[r²SCAN+rVV10] OsSbS in P2₁, monoclinic: shear modulus = 103 GPa, Young's modulus = 253 GPa